According to PET-MAD-S 1.6 (machine-learned potential), PbSi₇C₂ [Cm] has a mean atomic volume of 17.4 Å3/atom.
According to PBEsol, Ba₂SiGeTe₆ [P1] has an average distance from Ge to its 4 nearest neighbors of 2.601 Å.
According to SG4, a (100)-oriented surface of LaRu₂SiAs [I4mm] (12.6 Å slab) has a DOS within ~0.2 eV of EF of 0.500 states/eV per atom.
At the HSE06 level, a (001)-oriented surface of NaPrO₂ [I4₁/amd] (5.4 Å slab) shows a highest spin moment of any atom of 1.898 Bohr magnetons.